the aqueous cleavage of the Si-O bond of Si(OSiH3)3-OH (a cluster model of SiO2) by two HF, 3 further explicit waters, etchant at 1 mol/L, its parts already together, an alternative to the lowest path found, associative path | r2SCAN-D4/SMD//B3LYP-D4 (remark: this method missed its lab check) | free energy of activation ΔG<sub>act</sub> (25 °C, max. rise from reactants or any prior minimum) 60.8 kJ/mol